diamond cubic Si (Fd-3m), Ge on Si's site next to S on Si's site, charge 0, atom: Si with 3 Si at 2.34 to 2.35 Å and 1 S at 2.36 Å, 2.4 Å from the defect / r2SCAN ΔSCF (remark: such values missed their lab check; one k-point can split like atoms by about 0.3 eV; the frozen core may make Si's shifts 10 to 20% too large) / initial-state part of the Si 2p shift (relative to the perfect crystal) 0.80 eV